{"formula": "SrPt3Ga2", "sg": "P6/mmm", "xc": "PET-OMAD-S (machine-learned potential)", "K_0 [GPa]": 134}
{"formula": "In₄PTe₃", "sg": "Pm3̄m, #221", "xc": "DFT-LDA", "K_0 [GPa]": 59}
{"formula": "NaBeP", "sg": "P6̄m2, #187", "xc": "DFT (PBEsol)", "K_0 [GPa]": 53}
{"formula": "NiPdAg₄", "sg": "Pmmm, #47", "xc": "DFT (PBEsol)", "K_0 [GPa]": 146}
{"formula": "SrGa₂O₄", "sg": "P2₁, #4", "xc": "DFT (PBEsol)", "K_0 [GPa]": 68}
{"formula": "Li₂SiSe₂S", "sg": "Cc, #9", "xc": "DFT (PBEsol)", "K_0 [GPa]": 33}
{"formula": "NbRuP", "sg": "F-43m", "xc": "DFT (PBEsol)", "K_0 [GPa]": 217}
{"formula": "Na₂TiF₆", "sg": "P6̄2m, #189", "xc": "PET-MAD-S 1.6 (machine-learned potential)", "K_0 [GPa]": 71}